Simulation summary

Mg2SiO4 (Cmc21), Cu substituting for Mg (4-fold site), 1 in 20 by DFT-PBEsol → cell spin magnetic moment 1 μB, largest on-site spin moment 0.589 μB
Cs2TeI6 (Fm-3m), neutral I vacancy, 36-atom cell by DFT-PBEsol → cell spin magnetic moment 1 μB, largest on-site spin moment 0.341 μB